DFT results

Within HSE06 hybrid DFT, Sn on Zn's site in MgZnO2 (space group Pmc21) (an ordered alloy) (remark: a charge may not be stable; the host's gap may be too narrow) is found to have a transition level above valence band (+2/+1) of 2.86 eV, a transition level below conduction band (+2/+1) of 1.01 eV, a transition level above valence band (+1/0) of 3.07 eV and a transition level below conduction band (+1/0) of 0.79 eV.

[Ce(C$_3$H$_2$O$_4$)$_2$(H$_2$O)$_4$]- (solvent: water) (square antiprismatic, doublet, ligand bound by 4 carboxyl O; ligand, in any protonation state: malonate) was studied in ωB97M-V/SMD//B3LYP-D4 with no outer waters, where its HOMO energy equals -8.351 eV, its LUMO energy (may be a diffuse state) equals 0.499 eV, its continuum solvation energy equals -482.4 kJ/mol and its dipole moment (about the center of mass) equals 25.69 D.

MoH2Cp2 adsorbed on Mo(111) was studied in detailed balance with unit sticking on r2SCAN+rVV10//rev-vdW-DF2 (remark: the same calculation in rev-vdW-DF2 missed its lab check on binding energies; an adsorbate's ring lies on the surface, and has nearly left its metal; some starts fell apart, so it may be short-lived), where its log10 of the desorption rate constant in s⁻¹ (200 °C) equals -44.9, its log10 of the desorption rate constant in s⁻¹ (300 °C) equals -34.0 and its log10 of the desorption rate constant in s⁻¹ (400 °C) equals -26.3.

Cu on the Mo site at the coincidence interface between tetragonal MoSi$_2$(110) and Ta-terminated TaN(0001) in the WC structure (area per solute 0.71 nm², supercell with 4:9 surface cells, rotation angle 0.1°, in-plane strains in TaN of 2.8% and 2.5%) was studied in RPBE (remark: not checked against measurements; an idealized interface, with no sites tried inside the TaN), where its segregation energy from a substitutional site in bulk MoSi2 (negative if bound) (most stable site) equals -2.11 eV.